Calculated properties

Formula & Space group & Functional & Hyperbolic bandwidth [eV] & Average imaginary part of the interband relative permittivity (800–2500 nm) \\
\hline
La8Mg2Ag & C2/m & r²SCAN & 0.00 & 51 \\
YPt2Sn & P21/m & r²SCAN & 0.00 & 38 \\
LaIr$_4$Ga$_6$ & P$\bar{6}$m2 & r²SCAN & 0.00 & 50 \\
Sc2NSe & R-3m & r²SCAN & 0.17 & 3.7 \\
Ni$_{13}$Ga$_9$ & C2/m & r²SCAN & 0.00 & 51 \\
CuAl2S4 & I-42m & r²SCAN & 0.21 & 3.5 \\
CaAu$_4$In$_2$Al & R$\bar{3}$m & r²SCAN & 0.00 & 45 \\
PdSn$_3$ & Cmcm & r²SCAN & 0.00 & 64 \\